CsSmCdTe3 [Cmcm]
functional: r2SCAN+rVV10
ΔE_f: -1.3 eV/atom